At the r2SCAN+U level, Fe3O4 [P2/m, monoclinic] shows a NN Fe–O separation of 1.88 angstrom.

According to DFT-r2SCAN, La2Rh2Al3 [C2/m] has a NN Rh–Al separation of 2.57 angstrom and a NN La–Rh separation of 2.90 angstrom.

At the DFT-r2SCAN level, Zr3RhO [Cmcm, orthorhombic] shows a NN Zr–O separation of 2.31 angstrom and a NN Zr–Rh separation of 2.71 angstrom.

At the r2SCAN+U level, Cs2VF6 [Cmcm, orthorhombic] shows a NN V–F separation of 1.78 angstrom and a NN Cs–F separation of 3.09 angstrom.

At the DFT-r2SCAN level, RuSbAs [Pmn21, orthorhombic] shows a NN Ru–As separation of 2.48 angstrom and a NN Ru–Sb separation of 2.62 angstrom.

According to DFT-r2SCAN, YCo3GeB [P6/mmm, hexagonal] has a NN Co–B separation of 2.02 angstrom, a NN Co–Ge separation of 2.40 angstrom, a NN Y–Co separation of 2.91 angstrom and a NN Y–Ge separation of 2.97 angstrom.

According to DFT-r2SCAN, Co3Rh3Pt2 [Pmmm] has a NN Co–Rh separation of 2.62 angstrom, a NN Co–Pt separation of 2.63 angstrom and a Rh–Rh nearest-neighbor distance of 2.67 angstrom.

According to DFT-r2SCAN, La6AuAl2 [P-62m, hexagonal] has a NN La–Au separation of 3.09 angstrom and a NN La–Al separation of 3.37 angstrom.

According to r2SCAN+rVV10, Au3NbTe2Se2 [Cmm2, orthorhombic] has a NN Nb–Se separation of 2.49 angstrom, a NN Au–Se separation of 2.59 angstrom and a NN Au–Te separation of 2.67 angstrom.

According to DFT-r2SCAN, MnPdPt2 [P4/mmm] has a NN Mn–Pt separation of 2.69 angstrom and a Pd–Pd nearest-neighbor distance of 2.77 angstrom.

According to r2SCAN+U, La2ZnMoO6 [P-1, triclinic] has a NN Mo–O separation of 2.00 angstrom, a NN Zn–O separation of 2.05 angstrom and a NN La–O separation of 2.38 angstrom.

At the DFT-r2SCAN level, Ba2LaF8 [Immm, orthorhombic] shows a NN La–F separation of 2.37 angstrom, a NN Ba–F separation of 2.68 angstrom and a F–F nearest-neighbor distance of 2.70 angstrom.